Computed values

Crystal	System	Functional	Remark	Result
free-standing HfO$_2$ slab (parent phase: monoclinic P21/c, orientation: (111), cation layers: 5)	with 6 adsorbed H$_2$O per face in a 49 Å² surface unit cell	r2SCAN+rVV10	not checked against measurements	mean bond length in cation layer 1 (counted from the surface, mean of both faces) 2.128 Å; mean bond length in cation layer 2 (counted from the surface, mean of both faces) 2.121 Å; mean bond length in cation layer 3 (counted from the surface, mean of both faces) 2.123 Å
substrate-free ZrO$_2$ film with a thickness of 12 cation layers, cut parallel to the (001) plane of the polar Pca21 crystal	P along c, 1 F⁻ adsorbed on the P+ surface and 1 F substituting for O on the P− surface per 27 Å²	r2SCAN+rVV10	not checked against measurements	mean bond length in cation layer 1 (counted from the polarization's positive face) 2.077 Å; mean bond length in cation layer 2 (counted from the polarization's positive face) 2.158 Å; mean bond length in cation layer 3 (counted from the polarization's positive face) 2.150 Å; mean bond length in cation layer 4 (counted from the polarization's positive face) 2.150 Å; mean bond length in cation layer 5 (counted from the polarization's positive face) 2.149 Å; mean bond length in cation layer 6 (counted from the polarization's positive face) 2.149 Å